Calculated properties

Ru4GeSi (P-6m2)
functional: DFT (PBEsol)
density of states within about 0.2 eV of the Fermi level: 1.322 states/eV per atom
spin polarisation near the Fermi level: -30.67 %
largest spin moment on one atom: 0.626 μB

Ti2SSe3, sheet
functional: RPBE
density of states within about 0.2 eV of the Fermi level: 0.193 states/eV per atom

Pb2Ga2Te5 (P-3m1)
functional: SCAN
density of states within about 0.2 eV of the Fermi level: 0.242 states/eV per atom

Pb3GeSn2 (Imm2), ε_biax = +4.5% in the (010) plane, all other strains zero
functional: r2SCAN meta-GGA
density of states within about 0.2 eV of the Fermi level: 0.214 states/eV per atom
mean in-plane stress, positive in tension: 3.207 GPa